DFT results

formula; space group; case; functional; remark; result
Cd2 Cl1 I3; R-3m; under biaxial strain of -0.8% in the (0001) plane; vdW-DF-cx; doubtful; reciprocal of the direction-averaged inverse hole effective mass 0.854 mₑ
Bi1 Cs2 F6 Rb1; Fm-3m; -; DFT (PBEsol); -; average electron effective mass 1.21 mₑ
Ge1 Pt6 Sb1; I4mm; -; WC; -; calculated bandgap 0.0 eV
NaNi4Sb12; Im-3; -; PET-OMat-S (machine-learned potential); -; bulk modulus B0 75 GPa
Gd2Ru2Ga; Cmce; -; PBE+U; -; formation energy -0.4 eV per atom
smithsonite (ZnCO3); R-3c; -; DFT (PBEsol); -; average electron effective mass 0.67 mₑ
Ga1 In1 N4 Y2; P-42m; -; SevenNet-l3i5+D3(BJ) (machine-learned potential); -; "Hill shear modulus 33.83 GPa; Young's modulus (Voigt–Reuss–Hill average) 93.60 GPa; C11 164.6 GPa; C12 117.9 GPa; C13 120.4 GPa; C33 157.2 GPa"
Co2 Ir1 Ta1; P4/mmm; -; PET-OMat-S (machine-learned potential); -; volume per atom 13 Å^3/atom
InAl5N6; P31m; -; DFT (r2SCAN); -; volume per atom 11 Å^3/atom
Al2 As4 B1 In1; Pm; -; DFT-LDA; -; volume per atom 21 Å^3/atom
Cr1 Pt1 Se4; P2/m; -; DFT-LDA; -; "density of states N(E) averaged over approximately EF ± 0.2 eV 0.451 states/eV per atom; degree of spin polarisation around EF 36.98 %; maximum atom-resolved spin moment 2.500 μ_B"
Co1 Cu2 Ga1; Fm-3m; -; MACE-MPA-0 (machine-learned potential); -; "C11 124.4 GPa; C12 147.3 GPa; C44 104.9 GPa"